First-principles data

Calculations on polar orthorhombic (Pca21) Hf0.5Zr0.5O2 with N on 1.56% of the anion sites and F on 1.56% of the anion sites (stress-free, one quasi-random Hf16Zr16O62NF cell) with r2SCAN+rVV10 (remark: not checked against measurements) yield a bulk modulus (Voigt–Reuss–Hill average) of 222 GPa and an arithmetic mean of the Voigt and Reuss shear moduli of 114 GPa.

With r2SCAN+rVV10, we obtain for polar orthorhombic (Pca21) Hf0.5Zr0.5O2 with Al on 12.5% of the cation sites, Si on 6.25% of the cation sites and compensating vacancies on 3.12% of the O sites (stress-free, one quasi-random Hf13Zr13Al4Si2O62 cell) (remark: not checked against measurements; the polar phase is strongly distorted; uncertain, as one strain is very soft) a bulk modulus (Voigt–Reuss–Hill average) of 144 GPa and an arithmetic mean of the Voigt and Reuss shear moduli of 54 GPa.

Calculations on monoclinic (P21/c) Hf₀.₅Zr₀.₅O₂ where Gd and Ga occupy 3.12% and 3.12% of the cation sites and compensating vacancies occupy 1.56% of the O sites (cell and ions relaxed to zero stress, single Hf₁₅Zr₁₅GdGaO₆₃ SQS cell) with r2SCAN+rVV10 (remark: not checked against measurements) yield a bulk modulus (Voigt–Reuss–Hill average) of 171 GPa and an arithmetic mean of the Voigt and Reuss shear moduli of 90 GPa.

Calculations on polar orthorhombic (Pca21) ZrO2 with La on 6.25% of the cation sites and F on 3.12% of the anion sites (stress-free, one quasi-random Zr30La2O62F2 cell) with PBEsol (remark: not checked against measurements) yield a bulk modulus (Voigt–Reuss–Hill average) of 198 GPa and an arithmetic mean of the Voigt and Reuss shear moduli of 93 GPa.

Calculations on Al,Sc-codoped t-ZrO₂ (P42/nmc) with 3.12% Al and 3.12% Sc on the cation sublattice and 1.56% of O sites vacant for charge compensation (cell and ions relaxed to zero stress, single Zr₃₀AlScO₆₃ SQS cell) with r2SCAN+rVV10 (remark: not checked against measurements) yield a bulk modulus (Voigt–Reuss–Hill average) of 188 GPa and an arithmetic mean of the Voigt and Reuss shear moduli of 59 GPa.

With r2SCAN+rVV10, we obtain for Gd,Ce-codoped t-ZrO₂ (P42/nmc) with 12.5% Gd and 6.25% Ce on the cation sublattice and 3.12% of O sites vacant for charge compensation (cell and ions relaxed to zero stress, single Zr₂₆Gd₄Ce₂O₆₂ SQS cell) (remark: not checked against measurements; the tetragonal cell is distorted, and is tetragonal only on average) a bulk modulus (Voigt–Reuss–Hill average) of 186 GPa and an arithmetic mean of the Voigt and Reuss shear moduli of 67 GPa.

Calculations on polar orthorhombic ZrO₂ whose cation sites are 12.5% Al and 6.25% Si, with 3.12% of the O sites vacant to compensate (cell and ions relaxed to zero stress, single Zr₂₆Al₄Si₂O₆₂ SQS cell) with r²SCAN (remark: not checked against measurements; the polar phase is strongly distorted; uncertain, as one strain is very soft) yield a bulk modulus (Voigt–Reuss–Hill average) of 150 GPa and an arithmetic mean of the Voigt and Reuss shear moduli of 50 GPa.

With r2SCAN+rVV10, we obtain for tetragonal (P42/nmc) HfO2 with In on 12.5% of the cation sites and Nb on 12.5% of the cation sites (stress-free, one quasi-random Hf24In4Nb4O64 cell) (remark: not checked against measurements; the tetragonal cell is distorted, and is tetragonal only on average) a bulk modulus (Voigt–Reuss–Hill average) of 182 GPa and an arithmetic mean of the Voigt and Reuss shear moduli of 52 GPa.

With r2SCAN+rVV10, we obtain for Hf₀.₅Zr₀.₅O₂:Sb (Pca2₁, 6.25% cation-site substitution, 1.56% of O sites vacant for charge balance) (cell and ions relaxed to zero stress, single Hf₁₅Zr₁₅Sb₂O₆₃ SQS cell) (remark: not checked against measurements) a bulk modulus (Voigt–Reuss–Hill average) of 202 GPa and an arithmetic mean of the Voigt and Reuss shear moduli of 105 GPa.

Calculations on polar o-Hf₀.₅Zr₀.₅O₂ with 6.25% of the cations replaced by Ge (cell and ions relaxed to zero stress, single Hf₁₅Zr₁₅Ge₂O₆₄ SQS cell) with PBEsol (remark: not checked against measurements; uncertain, as one strain is very soft) yield a bulk modulus (Voigt–Reuss–Hill average) of 193 GPa and an arithmetic mean of the Voigt and Reuss shear moduli of 95 GPa.

Calculations on monoclinic P21/c HfO₂ with 18.8% cation-site Sc doping and 4.69% of O sites vacant for charge compensation (cell and ions relaxed to zero stress, single Hf₂₆Sc₆O₆₁ SQS cell) with r2SCAN+rVV10 (remark: not checked against measurements) yield a bulk modulus (Voigt–Reuss–Hill average) of 199 GPa and an arithmetic mean of the Voigt and Reuss shear moduli of 94 GPa.

With r2SCAN+rVV10, we obtain for P42/nmc-phase Hf₀.₇₅Zr₀.₂₅O₂ whose cation sites are 6.25% Sr and whose O sites are 3.12% vacant, the vacancies compensating the dopant (cell and ions relaxed to zero stress, single Hf₂₃Zr₇Sr₂O₆₂ SQS cell) (remark: not checked against measurements; the tetragonal cell is distorted, and is tetragonal only on average) a bulk modulus (Voigt–Reuss–Hill average) of 210 GPa and an arithmetic mean of the Voigt and Reuss shear moduli of 78 GPa.

Calculations on monoclinic P21/c ZrO₂ with 6.25% cation-site Mg doping and 3.12% of O sites vacant for charge compensation (cell and ions relaxed to zero stress, single Zr₃₀Mg₂O₆₂ SQS cell) with r2SCAN+rVV10 (remark: not checked against measurements) yield a bulk modulus (Voigt–Reuss–Hill average) of 198 GPa and an arithmetic mean of the Voigt and Reuss shear moduli of 89 GPa.

With PBEsol, we obtain for vacancy-compensated HfO₂:Sr (space group Pca21, 6.25 at.% Sr on a cation basis, 3.12% of O sites empty, dopants filling neighboring cation planes ⊥ c in turn) (fully relaxed Hf₃₀Sr₂O₆₂ supercell) (remark: not checked against measurements) a bulk modulus (Voigt–Reuss–Hill average) of 200 GPa and an arithmetic mean of the Voigt and Reuss shear moduli of 95 GPa.

Calculations on ZrO₂:Lu (Pca2₁, 12.5% cation-site substitution, 3.12% of O sites vacant for charge balance) (cell and ions relaxed to zero stress, single Zr₂₈Lu₄O₆₂ SQS cell) with LDA (remark: not checked against measurements; the polar phase is strongly distorted; uncertain, as one strain is very soft; the atoms moved further after the cell was relaxed, which leaves some stress) yield a bulk modulus (Voigt–Reuss–Hill average) of 195 GPa and an arithmetic mean of the Voigt and Reuss shear moduli of 73 GPa.

Calculations on polar orthorhombic ZrO₂ whose cation sites are 6.25% Al and 6.25% Y, with 3.12% of the O sites vacant to compensate (cell and ions relaxed to zero stress, single Zr₂₈Al₂Y₂O₆₂ SQS cell) with r²SCAN (remark: not checked against measurements; a more distorted form of the stress-free polar phase is lower) yield a bulk modulus (Voigt–Reuss–Hill average) of 181 GPa and an arithmetic mean of the Voigt and Reuss shear moduli of 82 GPa.

With r²SCAN, we obtain for polar o-Hf₀.₅Zr₀.₅O₂ with 9.38% of the cations replaced by Ti (cell and ions relaxed to zero stress, single Zr₁₅Hf₁₄Ti₃O₆₄ SQS cell) (remark: not checked against measurements) a bulk modulus (Voigt–Reuss–Hill average) of 172 GPa and an arithmetic mean of the Voigt and Reuss shear moduli of 99 GPa.

Calculations on polar orthorhombic (Pca21) ZrO2 with La on 6.25% of the cation sites, compensating vacancies on 1.56% of the O sites and uncompensated vacancies on 3.12% of the O sites (stress-free, one quasi-random Zr30La2O61 cell) with r2SCAN+rVV10 (remark: not checked against measurements; the gap is narrow, which makes responses unsure) yield a bulk modulus (Voigt–Reuss–Hill average) of 193 GPa and an arithmetic mean of the Voigt and Reuss shear moduli of 95 GPa.

Calculations on monoclinic P21/c Hf₀.₅Zr₀.₅O₂ with 12.5% cation-site Al doping and 3.12% of O sites vacant for charge compensation (cell and ions relaxed to zero stress, single Hf₁₄Zr₁₄Al₄O₆₂ SQS cell) with r2SCAN+rVV10 (remark: not checked against measurements) yield a bulk modulus (Voigt–Reuss–Hill average) of 176 GPa and an arithmetic mean of the Voigt and Reuss shear moduli of 91 GPa.

With HSE06, we obtain for ZrO₂:Be (Pca2₁, 9.38% cation-site substitution, 4.69% of O sites vacant for charge balance) (cell and ions relaxed to zero stress, single Zr₂₉Be₃O₆₁ SQS cell) (remark: not checked against measurements; a more distorted form of the stress-free polar phase is lower) a bulk modulus (Voigt–Reuss–Hill average) of 192 GPa and an arithmetic mean of the Voigt and Reuss shear moduli of 85 GPa.

With r2SCAN+rVV10, we obtain for polar Pca2₁ ZrO₂ with cation-site fractions of 6.25% Ga and 6.25% Ta (cell and ions relaxed to zero stress, single Zr₂₈Ga₂Ta₂O₆₄ SQS cell) (remark: not checked against measurements) a bulk modulus (Voigt–Reuss–Hill average) of 193 GPa and an arithmetic mean of the Voigt and Reuss shear moduli of 100 GPa.

With r2SCAN+rVV10, we obtain for P42/nmc-phase HfO₂ whose cation sites are 6.25% Lu and whose O sites are 1.56% vacant, the vacancies compensating the dopant (cell and ions relaxed to zero stress, single Hf₃₀Lu₂O₆₃ SQS cell) (remark: not checked against measurements) a bulk modulus (Voigt–Reuss–Hill average) of 205 GPa and an arithmetic mean of the Voigt and Reuss shear moduli of 67 GPa.

Calculations on P21/c Hf₀.₅Zr₀.₅O₂ with 6.25% of the cations replaced by Sc and 3.12% by W (cell and ions relaxed to zero stress, single Zr₁₅Hf₁₄Sc₂WO₆₄ SQS cell) with r2SCAN+rVV10 (remark: not checked against measurements) yield a bulk modulus (Voigt–Reuss–Hill average) of 175 GPa and an arithmetic mean of the Voigt and Reuss shear moduli of 96 GPa.

With HSE06, we obtain for HfO₂:Yb (Pca2₁, 12.5% cation-site substitution, 3.12% of O sites vacant for charge balance) (cell and ions relaxed to zero stress, single Hf₂₈Yb₄O₆₂ SQS cell) (remark: not checked against measurements) a bulk modulus (Voigt–Reuss–Hill average) of 206 GPa and an arithmetic mean of the Voigt and Reuss shear moduli of 95 GPa.

Calculations on Hf₀.₂₅Zr₀.₇₅O₂:Sc (Pca2₁, 6.25% cation-site substitution, 1.56% of O sites vacant for charge balance) (cell and ions relaxed to zero stress, single Zr₂₃Hf₇Sc₂O₆₃ SQS cell) with r²SCAN (remark: not checked against measurements) yield a bulk modulus (Voigt–Reuss–Hill average) of 206 GPa and an arithmetic mean of the Voigt and Reuss shear moduli of 103 GPa.

With PBEsol, we obtain for Hf₀.₅Zr₀.₅O₂:Ga (Pca2₁, 18.8% cation-site substitution, 4.69% of O sites vacant for charge balance) (cell and ions relaxed to zero stress, single Hf₁₃Zr₁₃Ga₆O₆₁ SQS cell) (remark: not checked against measurements) a bulk modulus (Voigt–Reuss–Hill average) of 170 GPa and an arithmetic mean of the Voigt and Reuss shear moduli of 76 GPa.

With PBEsol, we obtain for polar Pca2₁ ZrO₂ with cation-site fractions of 6.25% Ga and 6.25% Nb (cell and ions relaxed to zero stress, single Zr₂₈Ga₂Nb₂O₆₄ SQS cell) (remark: not checked against measurements) a bulk modulus (Voigt–Reuss–Hill average) of 190 GPa and an arithmetic mean of the Voigt and Reuss shear moduli of 94 GPa.

Calculations on polar Pca2₁ ZrO₂ with cation-site fractions of 3.12% Ca and 6.25% Ta (cell and ions relaxed to zero stress, single Zr₂₉Ta₂CaO₆₄ SQS cell) with LDA (remark: not checked against measurements) yield a bulk modulus (Voigt–Reuss–Hill average) of 220 GPa and an arithmetic mean of the Voigt and Reuss shear moduli of 108 GPa.

Calculations on Sc-substituted polar orthorhombic HfO₂ with Sc on 6.25% of cation sites, having compensating vacancies on 1.56% and uncompensated vacancies on 1.56% of its O sites (cell and ions relaxed to zero stress, single Hf₃₀Sc₂O₆₂ SQS cell) with r²SCAN (remark: not checked against measurements) yield a bulk modulus (Voigt–Reuss–Hill average) of 215 GPa and an arithmetic mean of the Voigt and Reuss shear moduli of 109 GPa.

With r2SCAN+rVV10, we obtain for polar orthorhombic (Pca21) Hf0.25Zr0.75O2 with Ce on 3.12% of the cation sites (stress-free, one quasi-random Zr24Hf7CeO64 cell) (remark: not checked against measurements) a bulk modulus (Voigt–Reuss–Hill average) of 214 GPa and an arithmetic mean of the Voigt and Reuss shear moduli of 110 GPa.

With PBEsol, we obtain for polar orthorhombic (Pca21) ZrO2 with Gd on 12.5% of the cation sites and F on 6.25% of the anion sites (stress-free, one quasi-random Zr28Gd4O60F4 cell) (remark: not checked against measurements) a bulk modulus (Voigt–Reuss–Hill average) of 198 GPa and an arithmetic mean of the Voigt and Reuss shear moduli of 93 GPa.

With r²SCAN, we obtain for HfO₂:Ni (Pca2₁, 6.25% cation-site substitution, 3.12% of O sites vacant for charge balance) (cell and ions relaxed to zero stress, single Hf₃₀Ni₂O₆₂ SQS cell) (remark: not checked against measurements) a bulk modulus (Voigt–Reuss–Hill average) of 211 GPa and an arithmetic mean of the Voigt and Reuss shear moduli of 102 GPa.